Computed values

Task: estimate the LAK on r2SCAN geometries result for an O atom (bonded to 2 In and 2 Zn at 1.96 to 2.30 Å) in amorphous InGaZnO4 (defect-free, quenched sample 4) (remark: such values missed their lab check; a learned potential made the glass).
Answer: quadrupole coupling C_Q of ¹⁷O -2.96 MHz